GGA-PBE predicts that the (10-10) face of TiNbC₂ (R-3m) (4.5 Å film) has a surface energy per unit area of 3.86 J/m^2.